Calculated properties

Task: estimate the GGA-PBEsol result for a Cu-for-Ge substitution (site 1 of 2) in Pt2Ge in P31m, trigonal (sublattice concentration 1/9).
Answer: N(E) within ~0.4 eV of EF 0.429 states/eV per atom

Task: estimate the GGA-PBEsol result for a neutral vacant Ga site (site 2 of 2) in ordered In0.5Ga0.5As in I-42m, tetragonal (32-atom simulation cell).
Answer: calculated E_LUMO − E_HOMO 0.000 eV

Q: What does r2SCAN+SOC give for the TiPt(110) surface in P4/mmm, tetragonal (9.8 Å slab)?
A: The electron work function is 4.3 eV.

Task: estimate the r²SCAN result for Zr3Ir in I-42m, tetragonal.
Answer: formation enthalpy -0.6 eV atom⁻¹

Task: estimate the PBEsol+DMFT result for ordered Ta0.5Nb1.5Ga in Amm2, orthorhombic.
Answer: largest screened d-shell local moment in the paramagnetic phase 0.152 Bohr magnetons, maximum equal-time d-shell moment 1.738 Bohr magnetons and ratio of the quasiparticle effective mass to the band mass 1.090

Task: estimate the MS-PBEl result for a Ca-for-Pt substitution (site 1 of 3) in platinous sulfide in P4_2/m, tetragonal (sublattice concentration 1/16) (remark: doubtful: it includes the strain energy of another functional's geometry).
Answer: substitution energy -1.8 eV

Q: What does HSE06+D3(BJ) give for a nanosheet of ZrSnS2Te2 in Pm, monoclinic (number of layers: 1)?
A: The calculated Eg is 0.0 eV.

Q: What does HSE give for a Ta-for-Nb substitution in NbMoRuC in P-6m2, hexagonal (sublattice concentration 1/8)?
A: The N(E) within ~0.4 eV of EF is 0.462 states/eV per atom.

Task: estimate the r²SCAN result for Cd substituting for Ga in La5Ga2 in C2/c (1 in 8).
Answer: mean distance between the dopant and its 10 nearest neighbours 3.436 Å and relative change in volume per atom 1.222 %

Task: estimate the GGA-PBEsol result for a neutral interstitial He atom in K2FeO6I in Fm-3m, cubic (40-atom supercell, referenced to the pure elements) (remark: not the ground state).
Answer: defect formation enthalpy ΔHf 1.6 eV

Task: estimate the r²SCAN result for a neutral H interstitial in Fe3Co7Pd2 in Pmmm (36-atom cell).
Answer: largest host-atom relaxation distance 0.058 Å

Task: estimate the HSE result for a neutral interstitial H atom in MoGaO4 in I4_1md, tetragonal (36-atom simulation cell) (remark: doubtful).
Answer: calculated widest gap in the density of states around EF 0.993 eV

Task: estimate the r²SCAN result for an Ag-for-Pd substitution (13-fold site) in Pd3Ge in I4/mcm, tetragonal (sublattice concentration 1/24).
Answer: N(E) within ~0.4 eV of EF 0.281 states/eV per atom

Task: estimate the HSE result for the (10-10) surface of La3Rh2PtSn3 in P-62m (12.9 Å film).
Answer: calculated Eg 0.0 eV

Task: estimate the HISS result for the CdZn2STe2(100) surface in I-4m2, tetragonal (8.4 Å slab).
Answer: calculated Eg 2.4 eV

Q: What does r²SCAN give for a neutral vacant F site (site 3 of 6) in NiV2F12 in P-1, triclinic (45-atom supercell, referenced to the pure elements) (remark: doubtful: it includes the strain energy of another functional's geometry)?
A: The defect formation enthalpy ΔHf is 3.0 eV.

Q: What does HSE06+D3(BJ) give for an In-for-Sn substitution in ZrSnS3Se in Pmn2_1, orthorhombic (sublattice concentration 1/4)?
A: The calculated widest gap in the density of states around EF is 0.468 eV and the calculated E_LUMO − E_HOMO is 0.000 eV.

Q: What does r2SCAN+rVV10 give for a neutral vacant Te site (site 3 of 4) in NbMo2Se2Te4 in P3m1, trigonal (36-atom supercell, referenced to the pure elements)?
A: The defect formation enthalpy ΔHf is 2.7 eV.

Task: estimate the rVV10 result for a Sn-for-Al substitution (site 1 of 3) in Sr2MgIn3Al4 in P-4m2, tetragonal (sublattice concentration 1/16).
Answer: N(E) within ~0.4 eV of EF 0.301 states/eV per atom

Q: What does HSE03 give for the NbNiGe(100) surface in Pnma, orthorhombic (12.5 Å slab)?
A: The calculated Eg is 0.0 eV.

Q: What does HISS give for the (100) surface of Ga2AlN2P in Imm2 (5.1 Å film)?
A: The calculated minimum direct band gap is 2.810 eV.

Task: estimate the PET-MAD-S 1.6+D3(BJ) (machine-learned potential) result for CuHg2BSeS3 in P1, triclinic.
Answer: volume 20 Å^3/atom

Task: estimate the HSEsol+SOC result for the VAu(010) surface in P2_1/m, monoclinic (6.9 Å slab).
Answer: N(E) within ~0.2 eV of EF 0.469 states/eV per atom

Q: What does GGA-PBEsol give for a neutral Pt vacancy (4-fold site) in YPt2Ge2 in P4/nmm (30-atom cell)?
A: The N(E) within ~0.4 eV of EF is 0.479 states/eV per atom.